Computed values

Q: What does r²SCAN+rVV10 give for the thallium holmium selenide TlHoSe$_{2}$ in R$\bar{3}$m, No. 166?
A: The average second-order on-site IFC of Tl atoms is 26 N/m, the average second-order on-site IFC of Ho atoms is 118 N/m and the average second-order on-site IFC of Se atoms is 86 N/m.

Q: What does r2SCAN give for the barium tungsten oxide Ba$_{2}$WO$_{5}$ in Pnma, No. 62?
A: The average second-order on-site IFC of Ba atoms is 100 N/m, the average second-order on-site IFC of W atoms is 666 N/m and the average second-order on-site IFC of O atoms is 197 N/m.